Calculated properties

SrMnSi in P4/nmm, (100) surface, 7.9 Å film by HSE06 (remark: doubtful: it includes the strain energy of another functional's geometry) => surface energy 1.2 J/m2
BaZn in Pm-3m, (110) surface, 16.9 Å film by PET-OMat-S (machine-learned potential) => surface energy 0.3 J/m2
tetragonal Zr4CuAs in No. 124, (101) slab, 4.1 Å film by HSE06 (remark: doubtful: it includes the strain energy of another functional's geometry) => surface energy 1.6 J/m2
hexagonal Ti3Co2Cu3 in No. 189, (10-10) slab, 16.8 Å film by PBEsol => surface energy 2.7 J/m2
Au5Ag in P-62m, (10-10) surface, 12.9 Å film by SevenNet-0 (machine-learned potential) => surface energy 0.8 J/m2
tetragonal ordered RbCl0.8I0.2 in No. 139, (110) slab, 10.1 Å film by r2SCAN+rVV10 (remark: doubtful: it includes the strain energy of another functional's geometry) => surface energy 0.1 J/m2
tetragonal Cs2RbNbOF5 in No. 107, (100) slab, 13.3 Å film by SevenNet-0 (machine-learned potential) => surface energy 0.1 J/m2
orthorhombic Ru5Ir6Co in No. 71, (001) slab, 17.0 Å film by r2SCAN => surface energy 3.3 J/m2
tetragonal Nb2Cu in No. 140, (101) slab, 13.3 Å film by r2SCAN+SOC => surface energy 2.5 J/m2
orthorhombic Mg5In6Al in No. 71, (001) slab, 13.6 Å film by PBEsol => surface energy 0.7 J/m2
Ti2Ag5 in I4/mmm, (110) surface, 4.1 Å film by EAM (force field) => surface energy 1.1 J/m2
tetragonal UPd2Ge2 in No. 139, (100) slab, 6.1 Å film by MACE-MPA-0 (machine-learned potential) (remark: not the ground state) => surface energy 1.2 J/m2